Task: estimate the r2SCAN result for diffusion of Cl along the fcc Ir Σ5 (210)[001] symmetric tilt GB (remark: this method missed its lab check).
Answer: segregation energy from its most stable site in bulk Ir (negative if bound) -2.05 eV